{"formula": "orthorhombic BeGeAsP(0 0 1)", "sg": "I212121, no. 24", "case": "terminated by a half layer of As, with BeGe beneath, from the bulk band edges", "xc": "DFT-r2SCAN", "VBM depth below vacuum [eV]": 5.48}
{"formula": "tetragonal Ba4Ti3O10(1 0 0)", "sg": "I4/mmm, no. 139", "case": "Ba4Ti3O10-terminated, with Ba4Ti3O10 beneath, from the bulk band edges", "xc": "DFT-HSE06", "E_vac − E_CBM [eV]": 2.06}
{"formula": "β-AgVO3", "sg": "Cm", "case": "W on V's site, site 2a at 0.42 0 0.64", "xc": "r2SCAN with HSE06 band edges", "remark": "further charges may be stable", "(+/0) charge transition level above the VBM [eV]": 2.33, "(+/0) charge transition level below the CBM [eV]": 0.52}
{"formula": "trigonal indium tellurate (In2TeO6)", "sg": "P321, no. 150", "case": "In-on-Te antisite, site 1a at 0 0 0", "xc": "DFT-HSE06", "(2+/+) charge transition level above the VBM [eV]": 0.49, "(2+/+) charge transition level below the CBM [eV]": 2.60, "(+/0) charge transition level above the VBM [eV]": 0.78, "(+/0) charge transition level below the CBM [eV]": 2.31, "(0/-) charge transition level above the VBM [eV]": 1.11, "(0/-) charge transition level below the CBM [eV]": 1.98}